Formula, Symmetry, System, Theory, Remark, Substitution energy [eV]
In₄NPAs₂, P4̄2m, "Si_As center, 1 out of 8", r2SCAN+SOC, -, 1.8
Pt₃In₇, Im3̄m, "Mn_Pt center, 1 out of 12", HSE06, doubtful: it includes the strain energy of another functional's geometry, 2.4
TaIrCoAl, R3m, "Zn_Al center, 1 out of 8", HSE06, doubtful: it includes the strain energy of another functional's geometry, 1.8
Mo3Te4, R-3, "Mn substituting for Mo, 1 in 12", r2SCAN+rVV10, -, 0.5
Pb5Se2Te3, C2/m, "Na substituting for Pb (next to 6 Se), 1 in 15", r2SCAN, -, -0.5
BeLa₃LuS₇, P6₃, "Sb_S center (site 1 of 3), 1 out of 14", PET-OMat-S+D3(BJ) (machine-learned potential), -, 3.9
Ga₃Al₄As₂Sb₅, P1, "Ge_Al center (site 3 of 4), 1 out of 8", r2SCAN, -, 1.5
TiIrCo₆, P4/mmm, "Ag_Ir center, 1 out of 4", r2SCAN, doubtful, 1.2
A15 Nb3Pt, Pm-3n, "Zn substituting for Pt, 1 in 8", PBEsol, -, 1.3
BaLa₂ZnO₅, I4/mcm, "Sr_Ba center, 1 out of 4", PET-MAD-S 1.6 (machine-learned potential), -, 0.3
filled skutterudite LaRu₄As₁₂, Im3̄, "Ir_Ru center, 1 out of 8", N12, doubtful: it includes the strain energy of another functional's geometry, -0.7
Y₂TeSe, R3m, "Cl_Se center, 1 out of 7", LDA, doubtful: it includes the strain energy of another functional's geometry, 1.1
rhombohedral Al₄C₃, -, "Sb_Al center (site 1 of 2), 1 out of 28", r2SCAN, -, 6.0
BaPdAlSi₂, I4̄m2, "K_Ba center, 1 out of 5", TM, doubtful: it includes the strain energy of another functional's geometry, 1.8
delafossite CuAlO2, R-3m, "Ga substituting for Cu, 1 in 7", AM05, doubtful: it includes the strain energy of another functional's geometry, 0.1
A15 Nb₃Sn, Pm3̄n, "Ga_Sn center, 1 out of 8", PBEsol, -, 0.1
Ga₄GeSb₂Te, I4̄2m, "In_Ga center, 1 out of 16", optB88-vdW, doubtful: it includes the strain energy of another functional's geometry, 0.2
Pt₄S₃Se₃Te₂, P1, "Bi_Te center (site 1 of 2), 1 out of 4", r2SCAN+D3(BJ), -, 0.3
ε-InSe, P6̄m2, "Sn_Se center (site 1 of 2), 1 out of 16", vdW-DF2, doubtful, 2.2
In₃SbS₆, P2₁/m, "Pb_Sb center, 1 out of 4", HSE06, doubtful: it includes the strain energy of another functional's geometry, 0.4
BaAg₂Zn₂, I4/mmm, "Hg_Zn center, 1 out of 10", SCAN+rVV10, doubtful: it includes the strain energy of another functional's geometry, -0.6
ScNbO4, Pnc2, "Ge substituting for Nb, 1 in 8", PET-OMat-S+D3(BJ) (machine-learned potential), -, 4.4
KCd₂Zn₂As₃, R3̄m, "Se_As center (4-fold site), 1 out of 12", r2SCAN+D3(BJ)-ATM, doubtful, 0.0
1T-TiTe2, P-3m1, "Se substituting for Te, 1 in 18", r2SCAN+D3(BJ), -, -0.7